Computed values

We ran r2SCAN+rVV10 on C16H13BrO4 in P-1 and found that its C 2p PDOS per atom integrated over occupied states is 2.7, its occupied C 2p band centre relative to the VBM is -5.07 eV, its H 1s PDOS per atom integrated over occupied states is 0.7, its occupied H 1s band centre relative to the VBM is -5.69 eV, its O 2p PDOS per atom integrated over occupied states is 4.4 and its occupied O 2p band centre relative to the VBM is -4.02 eV.
We ran r2SCAN+rVV10 on NpRbCl<sub>2</sub>F<sub>6</sub> in Immm, no. 71 and found that its mean atomic volume is 23.9 Å^3/atom.
We ran HSE06 hybrid DFT on VO<sub>5</sub>P in P4/n, no. 85 and found that its calculated E<sub>g</sub>^dir is 3.72 eV and its calculated band gap with SOC is 3.65 eV.
When the La-Pt-Cu compound La<sub>8</sub>PtCu<sub>2</sub> in C2/m, no. 12 is calculated with r2SCAN meta-GGA, the plasma frequency ω<sub>p</sub> is 2.45 eV, the root mean square (RMS) electron velocity on the Fermi surface is 2.83 ×10⁵ m/s, the ρ·λ is 24.8 ×10⁻¹⁶ Ω m², the min. plasma freq. is 1.95 eV, the highest plasma frequency ω<sub>p</sub> in any direction is 2.82 eV and the ρλ product along the best axis is 19.0 ×10⁻¹⁶ Ω m².